Simulation summary

* InAl2B2As5 in P1, P1 order with 50% unlike pairs: DFT (r2SCAN) energy relative to the Cm order with 37% unlike pairs 10.99 meV/atom